Computed values

Crystal; System; Theory; Remark; Molecular adsorption energy (negative if bound) [eV]
amorphous SiO2 dried to 1.4 free OH per nm², with strained Si atoms exposed; MoCl5 adsorbed, in-plane cell area 1.45 nm²; r²SCAN+rVV10; "not checked against measurements; one patch of a glass that a learned potential made; the slab has a lower form"; -0.96
clean ruthenium (0001) surface; "(cyclopentadienyl)tris(dimethylamido)hafnium adsorbed on a full inhibitor layer of acetic acid (bound by AcOH → C2H3O2* + ½ H2; 7.6 per nm²), in-plane cell area 1.57 nm²"; rev-vdW-DF2//r²SCAN+rVV10; not checked against measurements; -0.50
a-Si3N4 with 4.3 NH2/nm² and 4.3 NH/nm²; "(cyclopentadienyl)tris(dimethylamido)hafnium adsorbed on a full inhibitor layer of 1,2,4-triazole (bound by triazole + NH2* → C2H2N3* + NH3; 3.4 per nm²), in-plane cell area 1.16 nm²"; optB88-vdW//r²SCAN+rVV10; "not checked against measurements; one patch of a glass that a learned potential made; the slab has a lower form"; -1.06
Cu2O(100) model of the Cu native oxide, with 5.6 bridging OH sites per nm²; "bis(ethylcyclopentadienyl)ruthenium adsorbed on a full inhibitor layer of ethanol (bound by EtOH + OH* → C2H5O* + H2O; 5.6 per nm²), in-plane cell area 1.43 nm²"; rev-vdW-DF2//r²SCAN+rVV10; not checked against measurements; -0.49
clean tungsten (110) surface; "TaCl5 adsorbed on a full inhibitor layer of aniline (bound by aniline → C6H6N* + ½ H2; 2.0 per nm²), less one molecule per cell,, in-plane cell area 1.48 nm²"; optB88-vdW//r²SCAN+rVV10; not checked against measurements; -4.33
Si(100)-(2×1), with one H on each dimer atom; "HfCl4 adsorbed on a full inhibitor layer of butylphosphonic acid (bound by BuPO3H2 + H* → PC4H10O3* + H2; 5.1 per nm²), 1.18 nm² cell"; rev-vdW-DF2//r²SCAN+rVV10; not checked against measurements; -0.37
bare Mo(110); tricarbonyl(trimethylenemethane)ruthenium adsorbed, 1.12 nm² cell; r²SCAN+rVV10; the adsorbed molecule has a nearly broken bond; -5.73
amorphous Al2O3 with 7.2 OH per nm²; "tetrakis(dimethylamido)hafnium adsorbed on a full inhibitor layer of bis(dimethylamino)dimethylsilane (bound by SiMe2(NMe2)2 + H* → SiC4H12N* + C2H7N; 1.8 per nm²), 1.11 nm² cell"; ωB97M-V//r²SCAN+rVV10; "not checked against measurements; one patch of a glass that a learned potential made; the slab has a lower form"; -0.71
hydroxylated monoclinic HfO2(-111), with 2.3 terminal OH and 2.3 bridging OH per nm²; tetrakis(dimethylamido)hafnium adsorbed, 1.31 nm² cell; optB88-vdW//r²SCAN+rVV10; not checked against measurements; -2.79
clean (100)-oriented TiN surface; "MoCl5 adsorbed on a full inhibitor layer of acetic acid (bound by AcOH → C2H3O2* + ½ H2; 5.6 per nm²), in-plane cell area 1.78 nm²"; optB88-vdW//r²SCAN+rVV10; "not checked against measurements; the adsorbed precursor is ionized, so this holds only at about one per cell"; -1.73
amorphous TiO2 with 4.1 OH per nm²; "MoCl5 adsorbed on a full inhibitor layer of acetic acid (bound by AcOH + OH* → C2H3O2* + H2O; 4.1 per nm²), less one molecule per cell,, 1.46 nm² cell"; r²SCAN+rVV10; "not checked against measurements; one patch of a glass that a learned potential made"; -1.22
clean copper (111) surface; octylphosphonic acid adsorbed, in-plane cell area 1.48 nm²; r²SCAN+rVV10; crowded by its periodic images; -1.86